Calculated properties

ωB97M-V//ωB97X-D3(BJ) predicts that the reactant complex of the gas-phase abstraction Rh(Me-amd)(CO)2 + H → Rh(CH3NC(CH3)NCH2)(CO)2 + H2 (doublet; Me-amd: N,N'-dimethylacetamidinate) (remark: not checked against measurements) has a ΔH(298 K) relative to separated reactants of -108.2 kJ mol⁻¹. transition-state theory on optB88-vdW//r²SCAN+rVV10 gives bis(ethylbenzene)molybdenum adsorbed on a full inhibitor layer of trimethoxy(propyl)silane (bound by Si(nPr)(OMe)3 + H* → SiC5H13O2* + CH4O; 2.8 per nm²), less one molecule per cell, on amorphous SiO2 with 4.1 OH per nm² (1.45 nm² cell) (remark: not checked against measurements; one patch of a glass that a learned potential made; the slab has a lower form; with estimated vibrations) an Arrhenius parameter E_a of molecular desorption at 250 °C of 1.10 eV, a log10 of the first-order rate constant for molecular desorption in s⁻¹ at 150 °C of 5.3, a log10 of the first-order rate constant for molecular desorption in s⁻¹ at 250 °C of 7.8 and a log10 of the first-order rate constant for molecular desorption in s⁻¹ at 350 °C of 9.5. HSE06 on r²SCAN geometries gives an O atom (bonded to 1 In and 2 Ga; 2.86 Å from the defect) at interstitial H (charge -1; as H on metal; nearest metals Zn at 1.7 Å, Ga at 1.7 Å, Ga at 3.1 Å, In at 3.4 Å and In at 3.4 Å) in non-crystalline InGaZnO4 (remark: such values missed their lab check; a learned potential made the glass; usually not the lowest form at this charge; includes a lasting rearrangement of the glass) a ¹⁷O quadrupole coupling constant (C_Q) of -3.68 MHz. ωB97M-V//ωB97X-D3(BJ) predicts that gaseous Si(allyl)Me3 (name: (allyl)trimethylsilane) has a C 2p contribution to the orbital from which the electron is removed in vertical ionisation of 87 %, a Si 3p contribution to the orbital from which the electron is removed in vertical ionisation of 6 %, a H 1s contribution to the orbital from which the electron is removed in vertical ionisation of 4 % and a r_rms (ionized orbital, vertical ionization) of 1.9 angstrom. ωB97M-V//ωB97X-D3(BJ) gives gaseous BMe(NMe2) (name: (dimethylamido)(methyl)boron) (remark: not checked against measurements) a VIE of 6.84 eV and an adiabatic ionisation potential (AIP) of 5.53 eV. transition-state theory on PBE0-D3(BJ) on r²SCAN+rVV10 geometries gives one Ar atom in amorphous Al2O3 (remark: not checked against measurements; a learned potential made the glass; uncertain by an order of magnitude or more; a real film may be far more permeable; in some cells the gas only turns or shifts at the saddle, or a lower path may be missing) a base-10 logarithm of the dilute-gas permeability P in mol/(m s Pa) at 25 °C, median across 5 cells of -98.0, a base-10 logarithm of the dilute-gas permeability P in mol/(m s Pa) at 200 °C, median across 5 cells of -67.1 and a base-10 logarithm of the dilute-gas permeability P in mol/(m s Pa) at 400 °C, median across 5 cells of -51.4. r2SCAN gives Al on Hf's site next to a vacancy of O in HfO2 (space group Pca21) (in its lowest form at each charge) (remark: its two charges lie on unlike sites or axes; not checked against measurements) a (+/0) defect level above the top of the valence band of 3.22 eV, a shift per unit pressure of the (+1/0) defect level measured from the valence band edge, E_T − E_V of -41 meV/GPa and a rate of change with pressure of E_C − E_T for the (+1/0) level of 53 meV/GPa. HSE06 (partly with r²SCAN force constants) + T-matrix and Boltzmann transport gives Cu on C's site in 4H-SiC (space group P63mc) (4H polytype, quasi-cubic (k) C site, neutral, 3 unpaired electrons, averaged over directions) (remark: the same calculation in r2SCAN missed its lab check; leaves out scattering by the defect's spin or reorientation; from a small supercell, whose images affect the defect strongly) a lattice contribution to the thermal conductivity at room temperature with 1 × 10¹⁷ defects per cm³ of 466 W/m·K, a κ_L at room temperature with 1 × 10¹⁸ defects/cm³ of 435 W/m·K, a κ_lat(300 K) at a defect concentration of 1×10¹⁹ cm⁻³ of 340 W/m·K and a lattice heat conductivity for 1 × 10²⁰ defects per cubic centimetre at room temperature of 176 W/m·K. PBE0-D3(BJ)//ωB97X-D3(BJ) gives gaseous RuH(PF3) (name: hydrido(trifluorophosphine)ruthenium) (remark: not checked against measurements) a VIE of 8.09 eV, an adiabatic ionisation potential (AIP) of 7.77 eV, an E(neutral) − E(anion) with both at the neutral equilibrium geometry of 0.82 eV, an adiabatic electron affinity EA_ad of 1.17 eV and an E(neutral) − E(anion) at the anion's equilibrium geometry of 2.12 eV. LC-ωPBE-D3(BJ)/SMD//B3LYP-D4 gives the aqueous Si-Si bond oxidation reaction SiH(SiH3)2-SiH3 + H2SO5 (cluster model of silicon) (3 further explicit waters, etchant at 1 mol/L, its parts already together, one-step oxidation) (remark: this method missed its lab check; the change with temperature is unreliable) a lg(k/s⁻¹) per bond from Eyring theory at 80 °C and c(preassociated etchant) = 1 mol/L of -11.6 and a lg(k/s⁻¹) per bond from Eyring theory at 130 °C and c(preassociated etchant) = 1 mol/L of -9.6. PBEsol gives interstitial B at the coincidence interface of C54 TiSi2(001) with Si-terminated 3C-SiC(111) (one solute atom per 0.59 nm², matched at 3:7 surface cells, rotated by 10.7°, SiC strained by 1.6% and 1%, with a the shortest axis and c the longest) (remark: the same calculation in r2SCAN missed its lab check; an idealized interface, with no sites tried inside the SiC; a lower, rearranged form isn't counted; includes a transfer of charge that parted faces wouldn't have) a Δ(2γ_int) per solute atom in the Rice-Wang model, solute on the SiC fracture surface (negative = embrittling) of -1.12 eV. r²SCAN-D4/SMD//B3LYP-D4 gives the aqueous Zr(OH)3-OZr(OH)3 + H2SO4 reaction (Zr–O cleavage, ZrO2 cluster model) (3 further explicit waters, etchant at 1 mol/L, its parts already together, a path on which the metal first binds the new group) (remark: this method missed its lab check; the metal has fewer neighbors than in many solids, so may react far more easily than its film; the metal may hold too few waters; ωB97M-V's barriers on metals are below measured ones; forms with a further bridge, which can be much lower, were left out) a Δ‡G at 25 °C (greatest increase from the reactants or any preceding local minimum) of 45.3 kJ mol⁻¹ and a lg(k/s⁻¹) per bond from Eyring theory at 25 °C and c(preassociated etchant) = 1 mol/L of 4.8.